Computed values

| Formula | Space group | Theory | Theoretical density [g/cm³] | Mean nearest-neighbor separation [Å] | Cell parameter a [Å] | b [Å] | Unit cell dimension c [Å] | Average of the 8 shortest interatomic distances from the Ti site [Å] |
|---|---|---|---|---|---|---|---|---|
| HfTi3O8 | Pmmm | PBEsol | 6.547 | 2.069 | 3.459 | 4.851 | 6.803 | 2.086 |